First-principles data

With DD-RSH-CAM, we obtain for Sb on In's site in zinc-blende InP (F-43m) a closest antimony–phosphorus distance, charge state +1 of 2.56 angstrom, a Sb off-site displacement, q = +1 of 0.09 angstrom, a closest antimony–phosphorus distance, charge state 0 of 2.59 angstrom and a Sb off-site displacement, q = 0 of 0.42 angstrom.